Computed values

formula & symmetry & system & method & remark & result \\
\hline
Ta3NiS6 & P6322 & neutral Ta vacancy (site 1 of 2), 40-atom cell, from the pure elements & HSE06 & doubtful: it includes the strain energy of another functional's geometry & formation energy 4.79 eV \\
La4PtPd3 & Pmm2 & neutral La vacancy (next to 3 Pd and 4 Pt), 32-atom cell & r²SCAN & - & density of states within about 0.4 eV of the Fermi level 0.710 states/eV per atom \\
(100) CdHgSSe surface & Pmn21 & film thickness 8.5 Å & HSE06 & - & mean distance to the nearest neighbour 2.522 Å; distance between the film's outermost nuclei 6.928 Å; shortest distance between two atoms 2.469 Å \\
Ba2MgBiO6 & Fm-3m & cadmium substituting for magnesium (CdMg), 1 in every 4 substituted & PBEsol & - & density of states within about 0.4 eV of the Fermi level 0.749 states/eV per atom \\
(110) Rb2NbF2Br4 surface & C2/m & film thickness 11.9 Å & WC & doubtful: a missing or small moment may come from starting with too little spin, or none & work function 3.86 eV \\
K2HgGeSe4 & I-42m & (100) surface, 7.9 Å film & PBEsol & - & ionization energy 5.61 eV \\
InAl4As2Sb3 & R3m & sulfur substituting for arsenic (SAs) (site 1 of 2), 12.5% S doping & r²SCAN & doubtful: the moment doesn't fit the electron count, so bands are partly filled on this k-mesh & net spin moment of the cell 0.567 μB; largest spin moment on one atom 0.063 μB \\
LiMgFeO3 & C2 & neutral lithium vacancy defect (VLi), periodic cell with 36 atoms & r²SCAN & - & net spin moment of the cell 1 μB; largest spin moment on one atom 3.972 μB \\
(010) ordered Si0.5Ge0.25Sn0.25 surface & Fmm2 & H-capped slab of thickness 14.5 Å & mTASK & - & electron affinity 2.97 eV \\
HfCo6Zn5 & - & (010) film, about 12 Å thick ({110} on the underlying cubic axes), with In for the outermost Zn & PBEsol & doubtful & spin polarisation near the Fermi level -13.83 %; largest spin moment on one atom 0.095 μB \\
Mg4Au2Zn & R-3m & neutral gold on the magnesium site (AuMg) (11-fold site), 28-site supercell, all Δμ = 0 relative to the elemental phases & HSE06 & doubtful: it includes the strain energy of another functional's geometry & formation energy 0.10 eV \\
SnGeSiO6 & P312 & - & PBEsol & - & bulk modulus 233 GPa \\
SrScAgTe3 & P21/m & - & PET-OMat-S (machine-learned potential) & - & shear modulus (Hill average) 15.80 GPa; Young's modulus (Hill average) 41.11 GPa; Poisson's ratio (Hill average) 0.301; longitudinal speed of sound in a polycrystal 3.118 km/s; transverse speed of sound in a polycrystal 1.663 km/s; elastic Debye temperature 177.6 K \\
PtAg & R-3m & (0001) surface, 9.4 Å film & HSE06 & - & computed band gap 0.00 eV \\
Pt3TeSSe4 & P3 & neutral platinum on the selenium site (PtSe) (site 2 of 2), periodic cell with 27 atoms & HSE12s & - & density of states within about 0.4 eV of the Fermi level 0.155 states/eV per atom \\
TiW6 & R-3 & (11-20) surface, 17.6 Å film & optB88-vdW & - & work function 4.35 eV \\
(100) SrLa2S2F4 surface & I4/mmm & film thickness 6.0 Å & HISS & - & ionization energy 5.27 eV \\
Nb3B4 & C2/m & cadmium substituting for niobium (CdNb) (7-fold site), 1 in every 15 substituted & HSE06 & - & substitution energy 4.19 eV \\
TiTaMoRu & F-43m & neutral Ru-on-Ti antisite, 32-atom cell & PBEsol & - & density of states within about 0.4 eV of the Fermi level 0.603 states/eV per atom \\
Ni6Sn4InBi & Amm2 & - & TM & doubtful: it includes the strain energy of another functional's geometry & energy of mixing from Ni3Sn2In and Ni3Sn2Bi in the Cmcm structure -3.177 meV/atom \\
CaMg5Al2 & C2/m & - & BEEF-vdW & - & computed band gap 0.00 eV \\
(100) LaCuAlSi2 surface & I-4m2 & film thickness 6.1 Å & WC & doubtful & work function 3.63 eV \\
AlB2-type zirconium diboride & - & phosphorus substituting for boron (PB), 1 in every 16 substituted & HSE06 & - & density of states within about 0.4 eV of the Fermi level 0.170 states/eV per atom \\
TlCdSbBr6 & P312 & (11-20) surface, 3.6 Å film & PBEsol & - & computed band gap 2.14 eV \\